Calculated properties

compound	symmetry	theory	result
Ba2 F11 Mo2	P32	r2SCAN+U	electron density-of-states effective mass 18 m_0; effective conduction band density of states (300 K) 1.9e+21 cm^-3; spacing of the two lowest conduction bands in the spin channel of the CBM 0.00 eV; spin splitting between the conduction band edges 1.10 eV; DOS effective mass m*_DOS (holes) 16 m_0; effective density of states in the valence band at 300 K 1.5e+21 cm^-3
β-manganese dioxide	P42/mnm	r2SCAN+U	electron density-of-states effective mass 0.58 m_0; effective conduction band density of states (300 K) 1.1e+19 cm^-3; spacing of the two lowest conduction bands in the spin channel of the CBM 0.86 eV; effective mass of a hole (m*_h) 2.1 m_0; DOS effective mass m*_DOS (holes) 2.5 m_0; effective density of states in the valence band at 300 K 1e+20 cm^-3
Bi4 Cu3 La3	I-43d	r2SCAN+rVV10	electron density-of-states effective mass 0.45 m_0; effective conduction band density of states (300 K) 7.5e+18 cm^-3; energy of the next conduction band above the lowest one 0.00 eV; effective mass of a hole (m*_h) 0.97 m_0; DOS effective mass m*_DOS (holes) 3.9 m_0; effective density of states in the valence band at 300 K 2e+20 cm^-3
Ba1 F22 Ru2 Xe5	Fmmm	DFT-r2SCAN	electron density-of-states effective mass 13 m_0; effective conduction band density of states (300 K) 1.2e+21 cm^-3; spacing of the two lowest conduction bands in the spin channel of the CBM 0.00 eV; spin splitting between the conduction band edges 1.12 eV; effective mass of a hole (m*_h) 11 m_0; DOS effective mass m*_DOS (holes) 6.6 m_0